Simulation summary

orthorhombic PbO (space group No. 31) by rev-vdW-DF2 (remark: doubtful) → lattice constant c 3.570 angstrom
rhombohedral SnSb2Te4 (space group No. 166), -1.2% uniaxial strain parallel to [11-20] by rev-vdW-DF2 → lattice constant c 41.73 angstrom, calculated density 6.369 g/cm^3, average nearest-neighbor distance 3.076 angstrom, minimum first-shell coordination distance d_min of Te 3.021 angstrom, longest Te–neighbour distance in the first coordination sphere 3.199 angstrom, mean transverse normal strain 0.363 % [measured: unstrained SnSb2Te4 (trigonal, R-3m): a = 4.298, c = 41.57 Å, density = 6.493 g/cm³ (calculated from lattice parameters)]
orthorhombic CuAlAsBr (space group No. 24), (001) in-plane biaxial strain of -0.8% by DFT (PBE) (remark: doubtful) → lattice constant c 11.52 angstrom, perpendicular strain ε⊥ along the (001) normal 0.652 %
KTiS2 (space group R-3m), +1.5% biaxial strain in the (11-20) plane by DFT (PBE) → lattice constant c 22.22 angstrom, calculated density 2.901 g/cm^3, average nearest-neighbor distance 2.675 angstrom, minimum first-shell coordination distance d_min of S 2.521 angstrom, longest S–neighbour distance in the first coordination sphere 2.548 angstrom, perpendicular strain ε⊥ along the (11-20) normal -0.742 %
hexagonal Na2InBC2 (space group No. 187) by DFT (PBEsol) → lattice constant c 8.816 angstrom
rhombohedral SnHfO3 (space group No. 148), (0001) in-plane biaxial strain of +3% by r2SCAN+rVV10 (remark: doubtful: two programs disagree under rev-vdW-DF2) → lattice constant c 19.61 angstrom
rhombohedral InZnAlO4 (space group No. 160) by DFT (PBEsol) (remark: doubtful) → lattice constant c 26.62 angstrom
NaBiO3 (space group R3c), started as R3c by DFT (r2SCAN) (remark: doubtful) → lattice constant c 14.17 angstrom
rhombohedral GeS (space group No. 160), (0001) in-plane biaxial strain of -3% by DFT (PBEsol) (remark: doubtful) → lattice constant c 9.695 angstrom, longest S–neighbour distance in the first coordination sphere 2.800 angstrom, perpendicular strain ε⊥ along the (0001) normal 3.159 %
trigonal Sn2GeTe3 (space group No. 164), (10-10) in-plane biaxial strain of -0.8% by DFT (PBEsol) → lattice constant c 10.58 angstrom, calculated density 6.668 g/cm^3, average nearest-neighbor distance 3.038 angstrom, minimum first-shell coordination distance d_min of Te 2.967 angstrom, longest Te–neighbour distance in the first coordination sphere 3.118 angstrom, perpendicular strain ε⊥ along the (10-10) normal 0.643 %
rhombohedral BiRuO3 (space group No. 161), (11-20) in-plane biaxial strain of +1% by DFT (PBEsol) → lattice constant c 12.53 angstrom, calculated density 10.01 g/cm^3, average nearest-neighbor distance 2.097 angstrom, minimum first-shell coordination distance d_min of Bi 2.345 angstrom, longest Bi–neighbour distance in the first coordination sphere 2.455 angstrom, perpendicular strain ε⊥ along the (11-20) normal -1.118 %
Nb3ZrO8 (space group I-42m), +1.5% biaxial strain in the (110) plane by DFT (PBEsol) → lattice constant c 10.27 angstrom